DFT results

## reaction of MoO2Cl2 with Si2H6 to form MoO2(SiH3)Cl and SiH3Cl in the gas phase
ωB97X-D3(BJ) results
Si–Cl internuclear separation for the new bond in the second-listed product: 2.05 angstrom
Mayer bond order of the new Si-Cl bond in the second product: 1.13
q_Hirshfeld(Si) in product 2: 0.34 e

## intermediate in the aqueous cleavage of the Si-Cl bond of SiCl(OH)2-Cl by water (helped by HF), 3 further explicit waters, etchant at 1 mol/L, associative path; at this point: adduct
B3LYP-D4/C-PCM results
r(Si–Cl_leaving): 2.309 angstrom

## gas-phase reaction between SiHCl3 and SiH3 yielding SiHCl2 and SiH3Cl by abstraction
ωB97X-D3(BJ) results
R_Si–Cl (reacting bond in reactant 1): 2.03 angstrom
Si-Cl Mayer BO (reacting bond, reactant 1): 1.22
net charge on the Si atom in reactant 1 by Hirshfeld partitioning: 0.35 e

## the reactant complex of the gas-phase ligand exchange MoCl4 + SiH(CH3)3 → MoHCl3 + SiCl(CH3)3, triplet
ωB97X-D3(BJ) results
distance between the Si and Cl atoms that become bonded in the reaction: 3.55 angstrom
Mayer bond order of the new Si–Cl bond made by the reaction: 0.02

## transition state for gas-phase ligand exchange between PtCl2(CO)2 and SiH(CH3)3 to give PtHCl(CO)2 and SiCl(CH3)3, S = 0 pathway
ωB97X-D3(BJ) results
forming Si–Cl bond length: 2.89 angstrom
Mayer bond order of the forming Si-Cl bond: 0.26

## the transition state of the gas-phase oxidative addition Ir(CH2CHCH2)(CO)3 + SiH2Cl2 → Ir(CH2CHCH2)(SiH2Cl)Cl(CO)3, singlet path
ωB97X-D3(BJ) results
breaking Si–Cl bond length: 2.19 angstrom
MBO of the breaking Si–Cl bond: 0.89
forming Ir–Si bond length: 2.70 angstrom
Mayer bond order of the forming Ir-Si bond: 0.34
forming Ir–Cl bond length: 2.50 angstrom
Mayer bond order of the forming Ir-Cl bond: 0.32

## the transition state of the gas-phase silylation ZrCl4 + Si2H6 → Zr(SiH3)Cl3 + SiH3Cl, singlet path
ωB97X-D3(BJ) results
forming Si–Cl bond length: 2.20 angstrom
Mayer bond order of the forming Si-Cl bond: 0.81

## transition state for the gas-phase protolysis reaction SiCl(CH3)3 + HCOOH → Si(CH3)3(OCHO) + HCl, S = 0 pathway
ωB97X-D3(BJ) results
breaking Si–Cl bond length: 2.42 angstrom
MBO of the breaking Si–Cl bond: 0.62
breaking H–O bond length: 1.03 angstrom
MBO of the breaking H–O bond: 0.77
forming Si–O bond length: 2.04 angstrom
Mayer bond order of the forming Si-O bond: 0.48

## gaseous SiCl2(NH2)2⁻, doublet, anion of: diaminodichlorosilane
ωB97X-D3(BJ) results
remark: the ion is at best metastable
centre-to-ligand Si–Cl distance: 2.321 angstrom
centre-to-ligand Si–N distance: 1.747 angstrom
θ_Cl-Si-Cl: 170 degrees
Cl-Si-N bond angle: 93 degrees
θ_N-Si-N: 116 degrees

## gaseous SiClBrI⁻, singlet, anion of: bromochloroiodosilyl radical
ωB97X-D3(BJ) results
r(Si-Cl): 2.168 angstrom
r(Si-Br): 2.358 angstrom
r(Si-I): 2.590 angstrom
Br-Si-Cl bond angle: 97 degrees
Br-Si-I bond angle: 97 degrees
Cl-Si-I bond angle: 97 degrees

## gaseous SiCl(OMe)⁺, doublet, cation of: chloro(methoxo)silicon
ωB97X-D3(BJ) results
r(Si-Cl): 1.969 angstrom
r(Si-O): 1.555 angstrom
Cl-Si-O bond angle: 119 degrees

## gaseous SiCl2I⁻, singlet, anion of: dichloroiodosilyl radical
ωB97X-D3(BJ) results
centre-to-ligand Si–Cl distance: 2.174 angstrom
r(Si-I): 2.600 angstrom
θ_Cl-Si-Cl: 97 degrees
Cl-Si-I bond angle: 97 degrees